Computed values

Q: What does HSE06 give for RbAg2AuS2 (space group C2/m, monoclinic) (+1.6% equibiaxial strain in (010))?
A: The calculated band gap is 2.59 eV.

Task: estimate the PBEsol result for Eu3Mg2Cu2P4 (space group P-3m1) (on the lattice of Ba3Mg2Cu2P4).
Answer: magnetic moment 1.91 μB/atom

Task: estimate the LDA result for vacancy-ordered double perovskite Cs2RuBr6 (remark: doubtful: it includes the strain energy of another functional's geometry).
Answer: formation energy -1.28 eV/atom

Q: What does PBEsol give for Ba2Ru2RhAuB4 (space group C222, orthorhombic)?
A: The density of states within about 0.2 eV of the Fermi level is 0.208 states/eV per atom, the shear modulus (Hill average) is 56.08 GPa, the Young's modulus (Hill average) is 141.2 GPa, the Poisson's ratio (Hill average) is 0.259, the longitudinal speed of sound in a polycrystal is 4.690 km/s and the transverse speed of sound in a polycrystal is 2.674 km/s.